DFT results

With r2SCAN, we obtain for wolfram (Im-3m) (under isotropic tensile stress) a W–W distance for the most elongated neighbor pair under 10% average linear strain of 3.017 angstrom.